amorphous In-Ga-Zn oxide (In:Ga:Zn = 2:1:2), In atom (bonded to 6 O; to 5 O without the defect; 2.67 Å from the defect) at interstitial H (charge +1; as a hydroxyl; nearest metals Zn at 2.4 Å, In at 2.7 Å, In at 2.7 Å, In at 2.8 Å and Zn at 2.9 Å) by r²SCAN (remark: not checked against measurements; a learned potential made the glass; without the cell's charged background, about 0.2 eV higher per unit of positive charge; with the core hole its sign may differ) -> initial-state chemical shift of the In 1s binding energy from its mean in the defect-free film 0.42 eV, In 1s binding energy shift in the initial-state approximation, relative to the same atom without the defect -0.05 eV